Calculations on Nb at the Σ17 (530)[001] symmetric tilt grain boundary in bcc Mo (substituting for Mo 1.9 Å from the boundary plane, one solute atom per 0.87 nm²) with r²SCAN (remark: this method missed its lab check) yield a ΔE_seg (bulk Mo substitutional reference, negative = exothermic segregation) of 0.00 eV. With GGA-PBEsol, we obtain for Nb at the Mo(110)/TiN(111) coincidence interface with N-terminated TiN (areal solute density 1/0.98 nm⁻², commensurate 14:13 surface cells, θ = 0.8°, ε(TiN) = 0.2%, -2.7%) (remark: not checked against measurements; an idealized interface, with no sites tried inside the TiN) a ΔE_seg for the most stable segregation site, bulk Mo substitutional reference (negative = attractive) of -0.62 eV.